{"compound": "TiRu2FeC", "space_group": "C2/m", "method": "r2SCAN meta-GGA", "volume [Å³/atom]": 12.0}